Calculated properties

Within PBEsol+DMFT, Fe$_{16}$InGa in #12 is found to have a largest lasting moment of a d shell in the paramagnet of 1.951 μB and a largest instantaneous moment of a d shell of 2.421 μB. Within PBEsol+DMFT, Rh$_{7}$Co in #225 (remark: not the ground state) is found to have a largest lasting moment of a d shell in the paramagnet of 1.076 μB and a largest instantaneous moment of a d shell of 1.750 μB. Within PBEsol+DMFT, NbFeGe in #62 is found to have a largest lasting moment of a d shell in the paramagnet of 0.393 μB, a largest instantaneous moment of a d shell of 1.783 μB and a mass enhancement of the quasiparticles of 1.421. Within PBEsol+DMFT, V4AlSe8 in F-43m is found to have a largest lasting moment of a d shell in the paramagnet of 1.071 μB and a largest instantaneous moment of a d shell of 2.089 μB. Within PBEsol+DMFT, Mn substituting for Cr in CrNi6Sn in P4/mmm (1 in 4) is found to have a largest lasting moment of a d shell in the paramagnet of 3.563 μB and a largest instantaneous moment of a d shell of 3.715 μB. Within PBEsol+DMFT, MnAl$_{2}$ in #70 is found to have a largest lasting moment of a d shell in the paramagnet of 1.405 μB and a largest instantaneous moment of a d shell of 2.378 μB. Within PBEsol+DMFT, BaCrSn$_{2}$F$_{8}$ in #2 is found to have a largest lasting moment of a d shell in the paramagnet of 3.884 μB and a largest instantaneous moment of a d shell of 3.923 μB. FeRu$_{4}$Co$_{4}$Ni in #83 was studied in PBEsol+DMFT, where its largest lasting moment of a d shell in the paramagnet equals 2.203 μB and its largest instantaneous moment of a d shell equals 2.527 μB. Fe$_{\mathrm{Zr}}$ in ferroelectric orthorhombic zirconia (sublattice concentration 1/8) was studied in PBEsol+DMFT, where its largest lasting moment of a d shell in the paramagnet equals 3.895 μB and its largest instantaneous moment of a d shell equals 4.007 μB. Within PBEsol+DMFT, YMnAu$_{4}$(110) surface in #123 (film thickness 5.0 Å) is found to have a largest lasting moment of a d shell in the paramagnet of 4.032 μB and a largest instantaneous moment of a d shell of 4.092 μB. Within PBEsol+DMFT, Ta$_{\mathrm{V}}$ in VMo$_{2}$CrN$_{4}$ in #156 (sublattice concentration 1/4) is found to have a largest lasting moment of a d shell in the paramagnet of 0.758 μB and a largest instantaneous moment of a d shell of 2.023 μB. Fe6PdPt in P4/mmm was studied in PBEsol+DMFT, where its largest lasting moment of a d shell in the paramagnet equals 2.060 μB and its largest instantaneous moment of a d shell equals 2.527 μB. Within PBEsol+DMFT, CrRh$_{3}$(111) surface in #221 (film thickness 6.5 Å) is found to have a largest lasting moment of a d shell in the paramagnet of 3.658 μB and a largest instantaneous moment of a d shell of 3.890 μB. Within PBEsol+DMFT, Li$_{\mathrm{Ni}}$ in NiCu$_{2}$Al$_{2}$ in #166 (sublattice concentration 1/7) is found to have a largest lasting moment of a d shell in the paramagnet of 0.274 μB and a largest instantaneous moment of a d shell of 1.020 μB. Within PBEsol+DMFT, VTaCSi in #164 is found to have a largest lasting moment of a d shell in the paramagnet of 0.126 μB and a largest instantaneous moment of a d shell of 1.771 μB. Within PBEsol+DMFT, VMoS$_{2}$Se$_{2}$ in #8 is found to have a largest lasting moment of a d shell in the paramagnet of 0.529 μB, a largest instantaneous moment of a d shell of 1.848 μB and a mass enhancement of the quasiparticles of 1.500. Within PBEsol+DMFT, Va$_{\mathrm{Se}}^{0}$ (site 3 of 4) in W$_{2}$CrSe$_{4}$Te$_{2}$ in #156 (supercell size: 36 atoms) is found to have a largest lasting moment of a d shell in the paramagnet of 1.549 μB and a largest instantaneous moment of a d shell of 2.615 μB. Os substituting for Ru in BaRuO4F in C2/m (1 in 4) was studied in PBEsol+DMFT, where its largest lasting moment of a d shell in the paramagnet equals 0.919 μB and its largest instantaneous moment of a d shell equals 1.796 μB. O$_{\mathrm{N}}$ (site 3 of 4) in Ti$_{2}$W$_{5}$C$_{3}$N$_{4}$ in #156 (25% O-doped) was studied in PBEsol+DMFT, where its largest lasting moment of a d shell in the paramagnet equals 0.109 μB and its largest instantaneous moment of a d shell equals 1.528 μB. Co$_{8}$AlB$_{3}$ in #89 was studied in PBEsol+DMFT, where its largest lasting moment of a d shell in the paramagnet equals 0.481 μB, its largest instantaneous moment of a d shell equals 1.492 μB and its mass enhancement of the quasiparticles equals 1.827. Within PBEsol+DMFT, F$_{\mathrm{O}}$ (4-fold site) in magnesium pyrovanadate in #12 (sublattice concentration 1/21) is found to have a largest lasting moment of a d shell in the paramagnet of 0.960 μB and a largest instantaneous moment of a d shell of 1.589 μB. Within PBEsol+DMFT, Ir2Co3NiAl2 in Pmmm is found to have a largest lasting moment of a d shell in the paramagnet of 0.643 μB, a largest instantaneous moment of a d shell of 1.558 μB and a mass enhancement of the quasiparticles of 1.751. vanadium(III) sulfide in #167 was studied in PBEsol+DMFT, where its largest lasting moment of a d shell in the paramagnet equals 0.589 μB, its largest instantaneous moment of a d shell equals 1.943 μB and its mass enhancement of the quasiparticles equals 1.733. Within PBEsol+DMFT, ZnCuS$_{2}$ in #115 is found to have a largest lasting moment of a d shell in the paramagnet of 0.045 μB, a largest instantaneous moment of a d shell of 0.515 μB and a mass enhancement of the quasiparticles of 1.034.